The etch step (*Ge)(*Si)Ge(OH)2 + H2O(g) + H2O(g) → (*Si)Ge(OH)3 + *GeH + H2O(g) (H2O breaking the Ge-Ge back bond, with a second H2O as the proton's relay; once the site has reacted with 1 H2O) on H-terminated Si0.5Ge0.5(100)-(2×1) with one H per dimer atom (at the Ge (initially O 1.79/1.80 Å, Si 2.40 Å, Ge 2.44 Å) where the 2.44 Å bond breaks, 1.22 nm² cell area) was studied in HSE06-D3(BJ)//r2SCAN+rVV10 (remark: its k-points omit Γ, so the gap may be too wide; one random arrangement of the alloy), where its calculated HOMO–LUMO gap of the thin slab before the step, including surface states equals 2.09 eV, its HOMO level of the slab before the etch step (E_vac = 0) equals -5.29 eV, its energy of the lowest unoccupied state of the initial slab, referenced to vacuum equals -3.20 eV, its calculated HOMO–LUMO gap of the thin slab at the transition state, including surface states equals 1.95 eV, its calculated thin-slab E_gap incl. surface states after reaction and desorption of any volatile product equals 2.22 eV and its E_HOMO − E_vac of the slab (after the step, any gaseous product desorbed) equals -5.25 eV.
A C atom (bonded to 1 C at 1.56 Å and 3 Si at 1.91 to 1.94 Å; 1.7 Å from the defect's centre; 6.3 Å into the 4H-SiC from the interface at the Si face (0001) of 4H-SiC) at a Si vacancy (charge +1; spin moment 1 μB; 5.8 Å into the 4H-SiC from the interface at the Si face (0001) of 4H-SiC) in a stack of 4H-SiC slab with SiO2-covered polar surfaces was studied in PBEsol ΔSCF on HSE06 geometries (remark: atoms' shifts narrowly missed their lab check; one small model of the interface; atoms move off their sites), where its initial-state C 1s CLS vs. the mean line of the defect-free 4H-SiC interior equals 1.05 eV and its screening contribution to the C 1s binding-energy shift, referenced to the average peak position inside the 4H-SiC without the defect equals -0.06 eV.
Within r2SCAN on HSE06 geometries, the selenium–gold complex (Se_Si–Au_Si) in diamond cubic Si (charge +1, spin 1, about C3v symmetry, nucleus: Si with 4 Si at 2.35 to 2.36 Å, 5.92 Å from the atom with the most spin, mean of 6 alike) (remark: the ground state is unsure) is found to have a N↑ − N↓ in the atom's Voronoi cell of 0.036 electrons.
Within r2SCAN ΔSCF on r2SCAN+rVV10 geometries, a surface Ga atom (bonded to 3 As, and to Cl and Zr of the adsorbate; 0.6 Å below the adsorbate-free surface's top heavy atom) beside intact adsorbed ZrCl4 on bare GaAs(110) (coverage 0.74 per nm²) (remark: its lab check passed, but had no case like this) is found to have a ΔE_B(Ga 2p3/2) relative to the substrate line of 0.29 eV, a Ga 2p3/2 XPS shift due to initial-state effects, measured from the substrate's own peak of 0.07 eV and a screening component of the substrate-referenced gallium 2p3/2 binding-energy shift of 0.22 eV.
Within r2SCAN ΔSCF, the fluorine–niobium complex (F_i–Nb_Zr) in monoclinic ZrO2 (charge 0, atom: F with 4 Zr at 2.15 to 2.74 Å and 7 O at 2.30 to 2.73 Å, part of the defect) (remark: such values missed their lab check, which had only other elements) is found to have a F 1s core-level shift with respect to F_O in the +1 charge state of -1.97 eV, a F 1s BE shift due to initial-state effects, relative to the F-on-O defect at q = +1 of -1.73 eV and a core-hole screening contribution to the F 1s binding-energy shift with respect to substitutional F_O with charge +1 of -0.24 eV.
An O atom (bonded to 1 Ga and 2 Zn; 3.58 Å from the defect) at an O vacancy holding one H (charge +1; as H on metal; the missing O was bonded to 1 Ga and 2 Zn; nearest metals Zn at 1.7 Å, Zn at 1.8 Å, Ga at 2.9 Å, Zn at 3.0 Å and Zn at 3.5 Å) in Ga-Zn-O in the amorphous phase (Ga:Zn at. ratio 1:5) was studied in HSE06 on r2SCAN geometries (remark: such values missed their lab check; a learned potential made the glass), where its ¹⁷O NMR quadrupolar coupling parameter C_Q equals 4.93 MHz.
The etch step CCl4(g) → CCl3 (on 1 Ag) + Cl (on 3 Ag) (CCl4 breaking its C-Cl bond) on Ag(111) at zero adsorbate coverage (1.15 nm^2 surface supercell) was studied in r2SCAN+rVV10 (remark: not checked against measurements), where its binding energy of the reactant on the surface before reaction (negative if bound) equals -0.54 eV and its energy of reaction, separated reactants to product equals -1.92 eV.
a parallel bilayer of CdI2-type ZnCl2 on HfS2, strained to a common lattice, AbC BcA stacked (stacking listed bottom to top, anions in uppercase, layers strained to a common in-plane lattice constant) was studied in HSE06 on r2SCAN+rVV10 geometries (remark: not checked against measurements), where its absolute Γ-point VBM position (referenced to the vacuum above) equals -6.890 eV, its proportion of the valence-band-edge state localised in layer 1 from the bottom equals 100 %, its proportion of the valence-band-edge state localised in layer 2 from the bottom equals 0.00 %, its M-valley conduction band edge E_c relative to the vacuum level on the upper side equals -4.950 eV, its fraction of the CBM probability density in layer 1 from the bottom equals 100 % and its fraction of the CBM probability density in layer 2 from the bottom equals 0.00 %.